Calculated properties

compound, space group, case, theory, remark, result, experiment
HfZr2Ti3N6, No. 12, -, DFT-PBEsol, -, volume 10.5 Å³ per atom, -
ordered In0.6Ga0.4Sb, No. 5, -, DFT-PBEsol, -, mean distance from In to its 4 nearest neighbours 2.818 Å, -
TiNbAl6, No. 65, "neutral Nb vacancy, 32-atom supercell", DFT-PBEsol, -, mean outward shift of the defect site's first shell of neighbours -0.017 Å; largest shift of a host atom 0.123 Å, -
(100)-oriented theta-Al2O3 surface, -, film thickness 11.5 Å, PET-OMAD-S (machine-learned potential), -, surface energy 0.73 J/m², Al2O3 (phase not stated): mean surface energy = 0.905 J/m² (polycrystal)
sellaite (MgF2), -, -, DFT-PBEsol, doubtful: it includes the strain energy of another functional's geometry, formation energy -3.54 eV per atom, "formation enthalpy = -1124.2 kJ/mol, or -3.8839 eV/atom (298 K)"
AgAl, P-6m2, "neutral Ag-on-Al antisite, 36-atom cell, Al-rich", PET-OMAD-S (machine-learned potential), -, formation energy -0.09 eV, -
CaBiS2F, P4/nmm, -, DFT (LDA), "doubtful: the k-points may have missed a band edge, or a crossing of bands", computed band gap 0.68 eV, -
AlHf2VO8, No. 82, "neutral Hf vacancy (site 1 of 2), 24-atom supercell, elemental reference states", DFT-PBE, -, formation energy 15.62 eV, -